First-principles data

OH adsorbed on a bare RuO₂(110) slab (adsorbed as the whole molecule, 0.85 per square nanometre) was studied in vdW-DF2, where its shortest bond from adsorbate O to surface Ru equals 1.95 Å.
interstitial O in amorphous InGaZnO4 of low density (5.24 g/cm³) (at a site where it rests at charge 0 as a peroxide ion, with O bonded to Zn at 1.96 Å, Zn at 2.10 Å, In at 2.23 Å, and O bonded to Zn at 2.01 Å, In at 2.32 Å, Fermi level at the conduction band minimum, against ½O2) was studied in DFT-r2SCAN (remark: a learned potential made the glass; not checked against measurements, and a related check on crystals missed; one site in one model; a lower form exists), where its formation energy (charge -2) equals -1.17 eV.
Within DFT-r2SCAN, Sb on Si's site next to interstitial Si in diamond cubic Si in Fd-3m (net spin 0 μB at charge +1 and 1 μB at charge 0, in a metastable form at charge +1 and 0) (remark: this method missed its lab check) is found to have a transition level above valence band (+1/0) of 0.61 eV and a transition level below conduction band (+1/0) of 0.17 eV.
Within DD-PBE0 on HSE06 geometries, a substitutional La impurity at the Zr site paired with a substitutional Ta impurity at the Zr site in monoclinic zirconium oxide in P2₁/c (charge +1, spin 1/2, about C1 symmetry, nucleus: Zr with 7 O at 2.01 to 2.71 Å, 2.71 Å from the atom with the most spin) (remark: hardly checked against measurements for such a metal; a lower, rearranged state exists; the isotropic part is numerically unsure by about 3 MHz; the isotropic part lacks core polarization) is found to have an isotropic ⁹¹Zr hyperfine coupling a of 8.24 MHz.
Within r²SCAN+rVV10, cleavage on the (0001) plane of Bi2Te3 in R-3m (tetradymite structure, cut between atomic planes 2.97 Å apart, with Te outermost on both sides) (remark: on a k-mesh that may miss the band edges) is found to have a computed band gap (at a rigid opening of 0.15 Å) of 0.72 eV, a computed band gap (at a rigid opening of 0.3 Å) of 0.76 eV, a computed band gap (at a rigid opening of 0.45 Å) of 0.78 eV, a computed band gap (at a rigid opening of 0.6 Å) of 0.79 eV, a computed band gap (at a rigid opening of 0.8 Å) of 0.80 eV and a computed band gap (at a rigid opening of 0.88 Å) of 0.81 eV.
Within RPBE on r²SCAN geometries, Nb at an interstitial site in hexagonal Ta₅N₆ in P6₃/mcm (remark: not checked against measurements) is found to have a solution energy (against bulk Nb) of 1.67 eV.
Al_6 on hydroxylated m-HfO₂(1̄11) (2.3 terminal and 2.3 bridging OH groups per nm²) (lowest-energy isomer identified, without surface reaction) was studied in DFT-PBEsol (remark: the same calculation in r2SCAN+rVV10 missed its lab check; rests on an intact structure that is metastable against reacting with the surface), where its binding energy per atom against isolated adatoms (positive if bound) equals 0.55 eV, its energy to detach one atom as an isolated adatom equals 0.97 eV, its energy per atom relative to the bulk metal equals 0.95 eV, its binding energy per atom against free atoms (positive if bound) equals 2.86 eV, its energy to split into adsorbed clusters of 4 and 2 atoms equals 1.44 eV and its energy to split into adsorbed clusters of 3 and 3 atoms equals 1.72 eV.
The band of the bend of OH bonded to Si (mixed with the motion of the slab's own bonds; the lower in wavenumber of 2 such; one mode per cell) at the reacting site before the step O-H* + Si(nPr)Cl3 → O-Si(nPr)Cl2* + HCl on a-SiO₂ terminated by OH at an areal density of 4.1 nm⁻² (lateral cell size 1.5 nm²) was studied in r²SCAN+rVV10 (remark: one small patch, and a learned potential made the glass; less sure, as it couples to atoms that were held), where its share of the named motion in the band equals 70 %.
the reaction SiH3N(CH3)2* → SiH2N(CH3)2* + H* on Si-terminated TaSi2(10-12) precovered with 15.7 F per nm² (1.53 nm² cell) was studied in RPBE//rev-vdW-DF2 (remark: the layer has a lower arrangement that the search missed; the barrier may be too high, as the path starts above the reactants' lowest state; the surface itself rearranges; counts from the reactant's rearranged layer; the top may be too high, as its layer is in a higher form than the reactant's; the search may have missed a lower arrangement of the layer; may include a further rebuilding of the surface; it binds differently on the clean surface), where its energy of the transition state less that on the clean surface, both relative to the gas equals 1.80 eV.
Within HSE06 ΔSCF on r²SCAN+rVV10 geometries, an O atom (bonded to Mo) of intact adsorbed MoO2Cl2 on hydroxylated (0001) surface of hexagonal La₂O₃ with 10.0 OH groups per nm² (areal coverage of 0.83 per square nanometer) (remark: its lab check passed, but had no case like this; one of several forms of this termination; the surface is metastable, as it has a lower form; partly dissociated, with a bond stretched by over 18%; a bond of the surface opens; a little less sure, as it converged slowly) is found to have a core-level O 1s binding energy (from the vacuum level of the adsorbate-free surface, calibrated to one measured line) of 534.36 eV.
SiH3SiHSiH3 adsorbed on Co/Si-terminated CoSi(100) precovered with 1.3 iPr-amd per nm² (1.56 nm² cell, iPr-amd: N,N'-diisopropylacetamidinate) was studied in rev-vdW-DF2 (remark: this method missed its lab check on clean surfaces), where its formation energy (against SiH4(g) and H2(g)) equals -2.63 eV.
Within DFT-HSE06, a substitutional Y impurity at the Al site paired with an Al monovacancy in wurtzite aluminium nitride (charge -1, spin 1, about Cs symmetry, nucleus: N with 4 Al at 1.88 to 1.89 Å, 2.89 Å from the atom with the most spin, mean of 2 alike) is found to have an isotropic ¹⁴N hyperfine coupling a of 1.57 MHz, an axial ¹⁴N hyperfine coupling b (A∥ = a + 2b) of 0.92 MHz, a quadrupole coupling eQVzz/h of ¹⁴N of -0.08 MHz, a net spin on the atom (in its Voronoi cell) of 0.030 electrons, a net s spin on the atom (in its PAW sphere) of 0.002 electrons and a net p spin on the atom (in its PAW sphere) of 0.022 electrons.